crystal	case	functional	remark	ΔG‡ at 25 °C (maximum rise in G from the reactants or any prior minimum) [kJ mol⁻¹]	per-bond log10 TST rate (rate in s⁻¹) for 1 M etchant at T = 25 °C	base-10 logarithm of the second-order rate constant per bond in L/(mol·s) from the Eyring equation at 25 °C and infinite dilution
Si–O bond cleavage in SiF3-OSiH3 (a cluster model of SiO2) by F⁻ in aqueous solution	no added explicit water, 1 mol L⁻¹ etchant, associative reaction path	ωB97M-V/SMD//B3LYP-D4	this method missed its lab check; rough, as its top isn't a saddle; with so few waters the barrier may be far off	147.7	-13.1	7.0